At the PBE+D3(BJ) level, AlB₃N₄ (Imm2, orthorhombic) (under 1 GPa pressure) shows a longest N–neighbour distance in the first coordination sphere of 1.567 Å and a change in cell volume of -3.125 %. At the DFT (r2SCAN) level, CoNiAl₂ (P2/m, monoclinic) (+1.5% (010) biaxial strain) shows an average DOS within approximately ±0.2 eV of the Fermi level of 0.500 states/eV per atom, an average electron speed at the Fermi level of 4.495 10⁵ m/s, a spin polarisation near the Fermi level of -35.53 % and a maximum local spin moment of 1.143 μ_B. At the DFT-PBEsol level, Ta₃TiC₄ (Pm-3m, cubic) shows an average DOS within approximately ±0.2 eV of the Fermi level of 0.293 states/eV per atom. According to DFT-PBEsol, Zn₄SSeTe₂ (Pm, monoclinic) (remark: doubtful: it includes the strain energy of another functional's geometry) has a ΔHf of -0.51 eV/atom. At the DFT (LDA) level, Sn₅C₃ (P-43m, cubic) shows a mean atomic volume of 19.1 A^3/atom. At the DFT-PBE level, Zn₄SSe₂Te (Pmm2, orthorhombic) (ε_[100] = +1%, uniaxial) shows a hole effective mass (harmonic mean over directions) of 0.253 mₑ. At the rev-vdW-DF2 level, Mo₄STe₇ (Cm, monoclinic) shows a unit-cell parameter a of 28.60 Å, a unit-cell parameter b of 3.486 Å, a cell parameter along the c axis of 6.031 Å, a calculated density of 7.396 g/cm³, an average nearest-neighbor distance ⟨dNN⟩ of 2.651 Å and a β (conventional cell) of 102.1 deg. According to SevenNet-l3i5 (machine-learned potential), Ga4PAsSb2 (Pm) (+1.2% uniaxial strain along [100]) has an E_strained − E_unstrained of 0.590 meV atom⁻¹ and an axial stress under uniaxial loading (tensile positive) of 0.625 GPa. According to DFT-PBEsol, CaPbSn₂O₆ (P4/mmm, tetragonal) has a ΔHf of -1.83 eV/atom. At the BLYP level, Cu₆InSn (P4/mmm, tetragonal) (remark: doubtful) shows an average DOS within approximately ±0.2 eV of the Fermi level of 0.347 states/eV per atom. At the DFT-PBEsol level, Rh (Fm-3m) shows an average DOS within approximately ±0.2 eV of the Fermi level of 1.263 states/eV per atom, an average electron speed at the Fermi level of 6.238 10⁵ m/s, a G_VRH of 175.4 GPa, a Young's modulus (Voigt–Reuss–Hill average) of 439.7 GPa, a C11 of 471.5 GPa and a C12 of 209.6 GPa. In the lab, it shows a shear modulus of 153 GPa, a Young's modulus of 372 GPa (298 K), a C11 of 413 GPa (fcc, 300 K) and a C12 of 194 GPa (fcc, 300 K). At the DFT-PBE level, In₂AsSb (P-4m2, tetragonal) shows a softest optical mode frequency at q = 0 (negative if unstable) of 44.19 cm^-1. According to DFT (r2SCAN), InGaAlSb3 (Cm) has an electron effective mass of 0.04 mₑ. According to GW (G₀W₀@PBE), InGaSe2 (R3m) has a calculated bandgap of 1.11 eV. At the MACE-MPA-0+D3(BJ) (machine-learned potential) level, InSc3N4 (Pmm2) (+3% biaxial strain in the (001) plane) shows a mean atomic volume of 13.8 A^3/atom. At the DFT (r2SCAN) level, In₂Ga₃Al₃N₈ (Pm, monoclinic) (-2% (001) biaxial strain) shows a unit-cell parameter a of 5.493 Å, a unit-cell parameter b of 3.173 Å, a cell parameter along the c axis of 10.72 Å, a calculated density of 5.617 g/cm³, an average nearest-neighbor distance ⟨dNN⟩ of 1.919 Å and a minimum distance from Al to its nearest neighbors of 1.862 Å.